DFT results

Compound; Case; Functional; Remark; Result
C2H2* dissociation to CHC* and H* on the Al/Ni-terminated NiAl(110) surface at a preadsorbed I coverage of 3.2 nm⁻²; in-plane cell area 0.94 nm²; RPBE//rev-vdW-DF2; "the barrier may be too high, as the path starts above the reactants' lowest state; any barrier to entering the layer is left out"; ETS relative to the gas-phase reactant 0.12 eV
gaseous MoOCl(OiPr)⁺; doublet, cation of: chloro(isopropoxo)oxomolybdenum; ωB97X-D3(BJ); -; "Hirshfeld charge of the molybdenum atom 1.04 e; charge from Hirshfeld population analysis on the lone O bound to the central Mo -0.21 e; Hirshfeld charge of the chlorine atom -0.02 e; total Hirshfeld charge of the OCH(CH₃)₂ fragment 0.19 e; Hirshfeld atomic spin population of molybdenum 0.92; spin population (Hirshfeld) of the terminal oxygen attached to the central molybdenum 0.01"
3C polytype of SiC (F-43m) with phosphorus substituting for 3.7% of the carbon at a dopant density of 1.8×10²¹ cm⁻³; periodic dopants in the neutral charge state, lattice vectors of the r2SCAN-relaxed undoped host; DFT (r2SCAN); not checked against measurements; change in Fermi level penetration into the conduction band caused by the spin–orbit interaction (undoped host, rigid-band model, matched electron concentration) 0.000 eV
porous organosilicate glass (SiCOH) with a CH3:Si ratio of 2:3 (Si27C18O45H54 model); reaction Si-O + NH3 → Si-NH2 + H-O of one molecule with one Si-O bond, at one 1.63 Å bond picked for a low product, with the attacked Si bonded to 3 O and 1 C, and the leaving O to 2 Si at an angle of 138° to the bond, with the molecule beside it, before it reacts; r2SCAN+rVV10; the glass is a bond-switching model; "Si···O separation of the attacked centre and the leaving atom 1.63 Å; r(Si_attacked–N_molecule) 3.80 Å; d(N_molecule–H_transferred) 1.02 Å; separation between the departing oxygen and the hydrogen being transferred 3.40 Å"